DFT results

| formula | symmetry | system | method | remark | resistivity ρ at 300 K [μΩ-cm] |
|---|---|---|---|---|---|
| intermetallic Ni2Sn3 | P-3m1, no. 164 | on the lattice of Ni2In3 | PBEsol | - | 31.3 |
| scandium titanium aluminum nitride Sc2TiAlN | P4/mmm, no. 123 | - | PBEsol | - | 31.5 |
| Hf4AuC2As | P-6m2, no. 187 | - | r2SCAN | - | 41.2 |
| intermetallic MgHfRuCu | F-43m, no. 216 | - | r2SCAN | - | 16.8 |
| Cu2Rh3Al5 | P4/mmm | - | PBEsol | - | 8.9 |
| Zr2PdNi3Al2 | P3m1 | - | r2SCAN | - | 27.3 |
| Hf4AlC2As | P-6m2, no. 187 | - | PBEsol | - | 27.0 |
| intermetallic Y3RuZn2 | P4/mmm, no. 123 | - | PBEsol | - | 35.7 |
| intermetallic V3Zn | P4/mmm, no. 123 | - | r2SCAN | - | 41.6 |
| intermetallic NbMoAg2Al4 | P-4m2, no. 115 | - | r2SCAN | - | 52.9 |
| tantalum zirconium molybdenum phosphide TaZrMo2P4 | Pmm2, no. 25 | on the lattice of TaNbMo2P4 | r2SCAN | - | 31.7 |
| strontium lanthanum copper antimonide SrLaCu2Sb2 | P-3m1, no. 164 | - | r2SCAN | - | 89.4 |
| strontium silicide SrSi | R-3m, no. 166 | - | r2SCAN | - | 16.4 |
| HfZrCGe | P-6m2 | - | r2SCAN | - | 34.7 |
| YRhPO | P4/nmm | - | PBEsol | - | 51.5 |
| silver selenide Ag5Se | P-62m, no. 189 | - | PBEsol | - | 19.7 |
| intermetallic Ir2ZnAl | Fm-3m, no. 225 | - | r2SCAN | - | 2.7 |
| intermetallic Pt3Ag5 | R-3m, no. 166 | - | r2SCAN | - | 5.5 |
| TaNbSn | I4mm | - | r2SCAN | - | 20.6 |
| tantalum niobium tungsten carbide Ta2NbWC2 | P3m1, no. 156 | - | r2SCAN | - | 17.4 |
| intermetallic ZrNiCuAl | P63mc, no. 186 | - | PBEsol | - | 40.0 |
| TaV5 | P-3m1 | - | r2SCAN | doubtful | 45.1 |
| intermetallic TaTi2W3 | Amm2, no. 38 | - | r2SCAN | - | 28.5 |
| Ti3SnN2 | P63/mmc | - | r2SCAN | - | 62.7 |
| yttrium lanthanum indium oxide Y2LaInO | P4/mmm, no. 123 | on the lattice of Y2ScInO | r2SCAN | - | 31.0 |
| calcium zinc germanide CaZnGe | P4/nmm, no. 129 | on the lattice of CaZnSn | PBEsol | - | 72.1 |
| lutetium tin carbide Lu3SnC | Pm-3m, no. 221 | on the lattice of Sc3SnC | PBEsol | - | 20.2 |
| Ta2W2Mo | I4mm | - | PBEsol | - | 4.5 |
| Nb5WC3N3 | P3m1 | - | PBEsol | - | 23.4 |
| V4ZnC2Sb | P-6m2 | - | PBEsol | - | 89.1 |
| ordered Zr0.25Ti0.75C | Cmmm, no. 65 | - | r2SCAN | - | 15.7 |
| lanthanum zinc oxide La4Zn2O | I4/mmm, no. 139 | - | PBEsol | - | 46.1 |